Computed values

## CoCu4 (C2/m), (100) surface, 7.3 Å film
DFT (PBEsol) results
surface formation energy: 2.06 J m-2

## Ga4AlP5 (Imm2), (100) surface, 3.9 Å film
DFT (PBEsol) results
remark: doubtful: it includes the strain energy of another functional's geometry
surface formation energy: 0.74 J m-2

## beta-MoSi2, (0001) surface, film thickness 11.0 Å
PET-OMat-S (machine-learned potential) results
surface formation energy: 1.67 J m-2

## InC (P63/mmc), (0001) surface, 10.0 Å film
DFT (PBEsol) results
surface formation energy: 0.53 J m-2

## Ta2Co (I4/mcm), (101) surface, 9.7 Å film
DFT (LDA) results
remark: doubtful: it includes the strain energy of another functional's geometry
surface formation energy: 3.17 J m-2

## La2WO6 (R-3), (11-20) surface, 6.4 Å film
DFT (PBE) results
surface formation energy: 0.58 J m-2

## CoGeRuSi (P21), (001) surface, film thickness 4.7 Å
DFT (LDA) results
remark: doubtful: it includes the strain energy of another functional's geometry
surface formation energy: 2.25 J m-2

## Fe2O3 (R-3c), (0001) surface, 8.9 Å film
rigid-ion Morse (force field) results
surface formation energy: 3.66 J m-2
measured: Fe2O3 (R-3c): mean surface energy = 1.35 J/m² (300 K)

## GeNiSi (F-43m), (110) surface, film thickness 7.9 Å
PET-OMat-S (machine-learned potential) results
surface formation energy: 0.93 J m-2

## tetragonal BaNi2As2 (I4/mmm), (101) surface, 7.7 Å film
DFT (PBEsol) results
surface formation energy: 0.77 J m-2

## alpha-CsF2H, (100) surface, film thickness 9.2 Å
DFT (LDA) results
remark: doubtful: it includes the strain energy of another functional's geometry
surface formation energy: 0.28 J m-2

## Fe2CoPt (Immm), (010) surface, 4.3 Å film
PET-OMat-S (machine-learned potential) results
surface formation energy: 1.87 J m-2